crystal	symmetry	case	functional	remark	result
Ta4InC2As	P-6m2	-	r²SCAN	-	unit cell dimension a 3.244 Å; unit cell dimension c 13.08 Å
GdVO4	I41/amd	Hf substituting for Gd, 1 in 6	PBEsol	doubtful	substitution energy 1.5 eV
Cs2Sb2Al2O7	P-3m1	K substituting for Cs, 1 in 6	r²SCAN+rVV10	-	theoretical largest spacing between adjacent energy levels near the Fermi level 3.934 eV; theoretical HOMO-LUMO gap 3.934 eV
ordered LaRh2Ge1.5Si0.5	P-4m2, #115	neutral Ge vacancy defect (VGe) (4-fold site), 40-atom simulation cell, with respect to the elemental phases	rev-vdW-DF2	doubtful: it includes the strain energy of another functional's geometry	formation energy E_f 0.9 eV
SnInZr	Cmcm, #63	(001) facet, thickness t = 10.4 Å	HSEsol	-	work function 4.2 eV
hcp Au	P63/mmc	Zn substituting for Au, 1 in 36	WC	-	density of states within about 0.4 eV of the Fermi energy 0.308 states/eV per atom
ordered Ni5Si0.5Ge0.5	P-1, #2	-	PBEsol	-	formation enthalpy -0.3 eV atom⁻¹
Cr2Hf3N5	I4/mmm, #139	-	PBEsol	-	formation enthalpy -1.3 eV atom⁻¹